HSE06+SOC predicts that p-type transport in orthorhombic SrBa<sub>2</sub>O<sub>3</sub> [Fddd] has a Seebeck coefficient at 600 K and a carrier concentration of 1e+18 cm⁻³ of 775 uV/K, a Seebeck coefficient at 600 K and a carrier concentration of 1e+19 cm⁻³ of 577 uV/K, a Seebeck coefficient at 600 K and a carrier concentration of 1e+20 cm⁻³ of 378 uV/K and a Seebeck coefficient at 600 K and a carrier concentration of 1e+21 cm⁻³ of 179 uV/K.

r2SCAN+SOC gives n-type carriers in monoclinic Nb<sub>3</sub>LaO<sub>9</sub> [P2<sub>1</sub>/m] a Seebeck coefficient at 600 K and a carrier concentration of 1e+18 cm⁻³ of -705 uV/K, a Seebeck coefficient at 600 K and a carrier concentration of 1e+19 cm⁻³ of -507 uV/K, a Seebeck coefficient at 600 K and a carrier concentration of 1e+20 cm⁻³ of -312 uV/K and a Seebeck coefficient at 600 K and a carrier concentration of 1e+21 cm⁻³ of -137 uV/K.

r2SCAN+SOC predicts that p-type transport in monoclinic AuGe<sub>2</sub>S<sub>2</sub> [C2/m] (remark: The undoped crystal's own electrons and holes change the coefficient by 10 μV/K or more up to 10²¹ per cm³ at 300 K, up to 10²¹ at 600 K and up to 10²¹ at 900 K, and the second set's often at heavier doping and lower temperature too. Those values hang on the overlap, and on giving electrons and holes the same relaxation time. r2SCAN can close a real gap. HSE06 gives these bands no gap) has a Seebeck coefficient at 600 K and a carrier concentration of 1e+18 cm⁻³ of 26 uV/K, a Seebeck coefficient at 600 K and a carrier concentration of 1e+19 cm⁻³ of 26 uV/K, a Seebeck coefficient at 600 K and a carrier concentration of 1e+20 cm⁻³ of 26 uV/K and a Seebeck coefficient at 600 K and a carrier concentration of 1e+21 cm⁻³ of 20 uV/K.

r2SCAN+SOC gives holes in SrBi2Ta2O9 [I4/mmm] a Seebeck coefficient at 600 K and a carrier concentration of 1e+18 cm⁻³ of 813 uV/K, a Seebeck coefficient at 600 K and a carrier concentration of 1e+19 cm⁻³ of 615 uV/K, a Seebeck coefficient at 600 K and a carrier concentration of 1e+20 cm⁻³ of 416 uV/K and a Seebeck coefficient at 600 K and a carrier concentration of 1e+21 cm⁻³ of 217 uV/K.

r2SCAN+SOC gives holes in YbCdGe [P-62m] (remark: The undoped crystal's own electrons and holes change the coefficient by 10 μV/K or more up to 10²¹ per cm³ at 300 K, up to 10²¹ at 600 K and up to 10²¹ at 900 K, and the second set's often at heavier doping and lower temperature too. Those values, of which some even have their sign reversed, hang on the overlap, and on giving electrons and holes the same relaxation time. r2SCAN can close a real gap) a Seebeck coefficient at 600 K and a carrier concentration of 1e+18 cm⁻³ of -128 uV/K, a Seebeck coefficient at 600 K and a carrier concentration of 1e+19 cm⁻³ of -129 uV/K, a Seebeck coefficient at 600 K and a carrier concentration of 1e+20 cm⁻³ of -130 uV/K and a Seebeck coefficient at 600 K and a carrier concentration of 1e+21 cm⁻³ of -143 uV/K.

r2SCAN+SOC predicts that n-type carriers in orthorhombic Hg<sub>2</sub>MgSe<sub>2</sub>S [Cmc2<sub>1</sub>] (remark: The undoped crystal's own electrons and holes change the coefficient by 10 μV/K or more up to 10¹⁸ per cm³ at 900 K, and the second set's often at heavier doping and lower temperature too. Those values hang on the gap, and on giving electrons and holes the same relaxation time. r2SCAN usually makes a gap too narrow. HSE06 gives these bands a gap of 1.21 eV) has a Seebeck coefficient at 600 K and a carrier concentration of 1e+18 cm⁻³ of -307 uV/K, a Seebeck coefficient at 600 K and a carrier concentration of 1e+19 cm⁻³ of -136 uV/K and a Seebeck coefficient at 600 K and a carrier concentration of 1e+20 cm⁻³ of -45 uV/K.

r2SCAN+SOC predicts that n-type carriers in monazite-type bismuth phosphate has a Seebeck coefficient at 600 K and a carrier concentration of 1e+18 cm⁻³ of -690 uV/K, a Seebeck coefficient at 600 K and a carrier concentration of 1e+19 cm⁻³ of -492 uV/K, a Seebeck coefficient at 600 K and a carrier concentration of 1e+20 cm⁻³ of -297 uV/K and a Seebeck coefficient at 600 K and a carrier concentration of 1e+21 cm⁻³ of -122 uV/K.

r2SCAN+SOC gives p-type transport in monoclinic C<sub>2</sub>H<sub>6</sub>N<sub>4</sub>NaO<sub>4</sub>P [C2/c] (remark: The holes are so heavy that they may hop rather than move in bands, which the calculation assumes) a Seebeck coefficient at 600 K and a carrier concentration of 1e+18 cm⁻³ of 763 uV/K, a Seebeck coefficient at 600 K and a carrier concentration of 1e+19 cm⁻³ of 564 uV/K, a Seebeck coefficient at 600 K and a carrier concentration of 1e+20 cm⁻³ of 365 uV/K and a Seebeck coefficient at 600 K and a carrier concentration of 1e+21 cm⁻³ of 160 uV/K.

HSE06+SOC gives n-type carriers in monoclinic NbLi<sub>2</sub>O<sub>3</sub> [C2/m] a Seebeck coefficient at 600 K and a carrier concentration of 1e+18 cm⁻³ of -723 uV/K, a Seebeck coefficient at 600 K and a carrier concentration of 1e+19 cm⁻³ of -525 uV/K, a Seebeck coefficient at 600 K and a carrier concentration of 1e+20 cm⁻³ of -328 uV/K and a Seebeck coefficient at 600 K and a carrier concentration of 1e+21 cm⁻³ of -140 uV/K.

r2SCAN+SOC predicts that p-type transport in cubic BiAgSr<sub>2</sub> [Fm-3m] (remark: The undoped crystal's own electrons and holes change the coefficient by 10 μV/K or more up to 10¹⁹ per cm³ at 300 K, up to 10²⁰ at 600 K and up to 10²⁰ at 900 K, and the second set's often at heavier doping and lower temperature too. Those values, of which some even have their sign reversed, hang on the gap, and on giving electrons and holes the same relaxation time. r2SCAN usually makes a gap too narrow. HSE06 gives these bands a gap of 0.04 eV) has a Seebeck coefficient at 600 K and a carrier concentration of 1e+18 cm⁻³ of -28 uV/K, a Seebeck coefficient at 600 K and a carrier concentration of 1e+19 cm⁻³ of 8 uV/K, a Seebeck coefficient at 600 K and a carrier concentration of 1e+20 cm⁻³ of 123 uV/K and a Seebeck coefficient at 600 K and a carrier concentration of 1e+21 cm⁻³ of 68 uV/K.

r2SCAN+SOC gives p-type transport in rhombohedral In<sub>2</sub>C<sub>3</sub>N<sub>6</sub> [R-3c] a Seebeck coefficient at 600 K and a carrier concentration of 1e+18 cm⁻³ of 782 uV/K, a Seebeck coefficient at 600 K and a carrier concentration of 1e+19 cm⁻³ of 584 uV/K, a Seebeck coefficient at 600 K and a carrier concentration of 1e+20 cm⁻³ of 385 uV/K and a Seebeck coefficient at 600 K and a carrier concentration of 1e+21 cm⁻³ of 188 uV/K.

r2SCAN+SOC predicts that p-type transport in tetragonal Ag<sub>2</sub>SrF<sub>8</sub> [I422] has a Seebeck coefficient at 600 K and a carrier concentration of 1e+18 cm⁻³ of 812 uV/K, a Seebeck coefficient at 600 K and a carrier concentration of 1e+19 cm⁻³ of 614 uV/K, a Seebeck coefficient at 600 K and a carrier concentration of 1e+20 cm⁻³ of 417 uV/K and a Seebeck coefficient at 600 K and a carrier concentration of 1e+21 cm⁻³ of 230 uV/K.

HSE06+SOC gives p-type transport in monoclinic SrSeO<sub>3</sub> (strontium selenite) [P2<sub>1</sub>/m] a Seebeck coefficient at 600 K and a carrier concentration of 1e+18 cm⁻³ of 754 uV/K, a Seebeck coefficient at 600 K and a carrier concentration of 1e+19 cm⁻³ of 556 uV/K, a Seebeck coefficient at 600 K and a carrier concentration of 1e+20 cm⁻³ of 358 uV/K and a Seebeck coefficient at 600 K and a carrier concentration of 1e+21 cm⁻³ of 166 uV/K.

HSE06+SOC predicts that holes in PbSn3Te4 [Pm-3m] has a Seebeck coefficient at 600 K and a carrier concentration of 1e+18 cm⁻³ of 32 uV/K, a Seebeck coefficient at 600 K and a carrier concentration of 1e+19 cm⁻³ of 65 uV/K, a Seebeck coefficient at 600 K and a carrier concentration of 1e+20 cm⁻³ of 137 uV/K and a Seebeck coefficient at 600 K and a carrier concentration of 1e+21 cm⁻³ of 67 uV/K.

HSE06+SOC gives n-type carriers in monoclinic AuLa<sub>2</sub>P<sub>2</sub>O [C2/m] a Seebeck coefficient at 600 K and a carrier concentration of 1e+18 cm⁻³ of -63 uV/K, a Seebeck coefficient at 600 K and a carrier concentration of 1e+19 cm⁻³ of -182 uV/K, a Seebeck coefficient at 600 K and a carrier concentration of 1e+20 cm⁻³ of -193 uV/K and a Seebeck coefficient at 600 K and a carrier concentration of 1e+21 cm⁻³ of -61 uV/K.

r2SCAN+SOC predicts that n-type carriers in monoclinic Cu<sub>3</sub>TlSe<sub>2</sub> [C2/m] (remark: The undoped crystal's own electrons and holes change the coefficient by 10 μV/K or more up to 10¹⁸ per cm³ at 300 K, up to 10²⁰ at 600 K and up to 10²⁰ at 900 K, and the second set's often at heavier doping and lower temperature too. Those values hang on the gap, and on giving electrons and holes the same relaxation time. r2SCAN usually makes a gap too narrow. HSE06 gives these bands a gap of 0.62 eV) has a Seebeck coefficient at 600 K and a carrier concentration of 1e+18 cm⁻³ of -91 uV/K, a Seebeck coefficient at 600 K and a carrier concentration of 1e+19 cm⁻³ of -146 uV/K, a Seebeck coefficient at 600 K and a carrier concentration of 1e+20 cm⁻³ of -192 uV/K and a Seebeck coefficient at 600 K and a carrier concentration of 1e+21 cm⁻³ of -72 uV/K.